Simulation summary

Within PET-MAD-S 1.6 (machine-learned potential), HfThF₈ (I4̄m2) is found to have a bulk modulus K of 70 GPa.